crystal, system, functional, remark, "average formation energy per adsorbate at a coverage of 6.6 nm⁻², relative to gas-phase CH4, NH3 and H2 [eV]", "average formation energy per adsorbate at a coverage of 7.4 nm⁻², relative to gas-phase CH4, NH3 and H2 [eV]"
an adlayer of N(CH3)2 on Si-terminated C49-TiSi2(021) (axes a < c < b), 1.36 nm² cell, rev-vdW-DF2, "not checked against measurements; the surface itself rearranges; may be far too high, as forms that rebuild the surface were set aside", 1.87, 2.23